Task: estimate the DFT-r2SCAN result for Sr2Au3Sn6 in P-62m.
Answer: reflectance at 450 nm 58 %, reflectance at 550 nm 58 %, reflectance at 633 nm 63 % and reflectance at 650 nm 62 %

Task: estimate the DFT-r2SCAN result for Nb3Mo2Pd in P4/mmm.
Answer: reflectance at 450 nm 58 %, reflectance at 550 nm 66 %, reflectance at 633 nm 67 % and reflectance at 650 nm 68 %

Q: What does DFT-r2SCAN give for Sr3Re2O9 in R-3m?
A: The reflectance at 450 nm is 14 %, the reflectance at 550 nm is 7 %, the reflectance at 633 nm is 1 % and the reflectance at 650 nm is 0.0 %.

Q: What does DFT-r2SCAN give for TaVWMo in F-43m?
A: The reflectance at 450 nm is 55 %, the reflectance at 550 nm is 56 %, the reflectance at 633 nm is 54 % and the reflectance at 650 nm is 54 %.

Task: estimate the DFT-r2SCAN result for CuInSn4 in C2/c.
Answer: reflectance at 450 nm 80 %, reflectance at 550 nm 80 %, reflectance at 633 nm 81 % and reflectance at 650 nm 81 %

Q: What does DFT-r2SCAN give for CePd6Cd in P4/mmm?
A: The reflectance at 450 nm is 58 %, the reflectance at 550 nm is 51 %, the reflectance at 633 nm is 51 % and the reflectance at 650 nm is 52 %.

Q: What does DFT-r2SCAN give for Ti5Ta2Co2Zn in P4/mbm?
A: The reflectance at 450 nm is 53 %, the reflectance at 550 nm is 54 %, the reflectance at 633 nm is 57 % and the reflectance at 650 nm is 57 %.

Task: estimate the DFT-r2SCAN result for Zr5Si3B in P6_3/mcm.
Answer: reflectance at 450 nm 49 %, reflectance at 550 nm 50 %, reflectance at 633 nm 48 % and reflectance at 650 nm 47 %

Q: What does r2SCAN+rVV10 give for Cs2Sc2Sb2S in I4/mmm?
A: The reflectance at 450 nm is 37 %, the reflectance at 550 nm is 35 %, the reflectance at 633 nm is 30 % and the reflectance at 650 nm is 29 %.

Task: estimate the DFT-r2SCAN result for ScPd3 in P6_3/mmc.
Answer: reflectance at 450 nm 59 %, reflectance at 550 nm 59 %, reflectance at 633 nm 50 % and reflectance at 650 nm 49 %

Task: estimate the DFT-r2SCAN result for YPdCuSn2 in I-4m2.
Answer: reflectance at 450 nm 43 %, reflectance at 550 nm 45 %, reflectance at 633 nm 50 % and reflectance at 650 nm 52 %

Task: estimate the DFT-r2SCAN result for SrAu2ZnIn in I-4m2.
Answer: reflectance at 450 nm 63 %, reflectance at 550 nm 69 %, reflectance at 633 nm 71 % and reflectance at 650 nm 70 %